DFT results

According to r²SCAN, F6PbRe (space group #148) has a magnetic moment of 0.38 μB/atom.
According to HISS, CaFeGe2Ir (space group #119) (+0.75% (100) biaxial strain) has a magnetic moment of 0.67 μB/atom.
According to GAM, Br6NaOs (space group #166) (P = 1 GPa) has a magnetic moment of 0.37 μB/atom.
According to GGA-PBEsol, FNa2S2V (space group #12) (P = 8 GPa) has a magnetic moment of 0.00 μB/atom.
At the GGA-PBEsol level, GeMnSr (space group #129) shows a magnetic moment of 0.73 μB/atom.
At the HISS level, Al4C4FeMnMo6 (space group #8) shows a magnetic moment of 0.28 μB/atom.
At the mBEEF level, FeO6RuSr (space group #163) (-4.5% biaxial (0001) strain at constant perpendicular cell length) shows a magnetic moment of 0.67 μB/atom.
At the GGA-PBEsol level, CoPd5Pt6 (space group #65) (in the unit cell of CoPt6Ni5) shows a magnetic moment of 0.28 μB/atom.
According to GGA-PBEsol, BiNiPd6 (space group #123) (under uniaxial strain of +2% in the [001] direction) has a magnetic moment of 0.16 μB/atom.
According to HSE, La2NiO6Ti (space group #148) has a magnetic moment of 0.20 μB/atom.
At the GGA-PBEsol level, CaCrGe2Ir (space group #119) shows a magnetic moment of 0.48 μB/atom.
According to GGA-PBEsol, AgCr3Se8 (space group #12) (ferromagnetic) has a magnetic moment of 0.28 μB/atom.
According to PBEsol+SOC, CoPd2 (space group #12) (ferromagnetic) has a magnetic moment of 0.86 μB/atom.
At the GGA-PBEsol level, a two-dimensional (2D) nanosheet of NpO5Se shows a magnetic moment of 0.14 μB/atom.
According to r²SCAN, MnTe2 (space group Fd-3m) has a magnetic moment of 1.03 μB/atom.
According to GGA-PBEsol, Ti5Co4Al (space group P4/mmm) (-2% biaxial strain in the (110) plane) (remark: doubtful) has a magnetic moment of 0.22 μB/atom.